r2SCAN meta-GGA predicts that In2Ca3P4 (space group Pnnm, No. 58) has a shortest In–P bond length of 2.56 Å and a shortest Ca–P bond length of 2.86 Å. r2SCAN meta-GGA gives TiAg2F6 (space group P42/mnm, No. 136) a shortest Ti–F bond length of 1.87 Å and a shortest Ag–F bond length of 2.38 Å. r2SCAN meta-GGA gives IrPS (space group P213, No. 198) a shortest P–S bond length of 2.18 Å and a shortest Ir–P bond length of 2.34 Å. r2SCAN+rVV10 gives Sr2SeS (space group R-3m, No. 166) a shortest Sr–S bond length of 3.03 Å and a shortest Sr–Se bond length of 3.10 Å. r2SCAN+U predicts that MnBO3 (space group C2/c, No. 15) has a shortest B–O bond length of 1.37 Å and a shortest Mn–O bond length of 1.92 Å. r2SCAN+rVV10 predicts that NpOI (space group P4/nmm, No. 129) has a shortest Np–O bond length of 2.33 Å and a shortest Np–I bond length of 3.40 Å. r2SCAN meta-GGA predicts that RhCa2BaO5 (space group Immm, No. 71) has a shortest Rh–O bond length of 1.89 Å, a shortest Ca–O bond length of 2.30 Å and a shortest Ba–O bond length of 2.88 Å. r2SCAN meta-GGA gives Zn2CaF6 (space group P-31m, No. 162) a shortest Zn–F bond length of 2.03 Å and a shortest Ca–F bond length of 2.28 Å.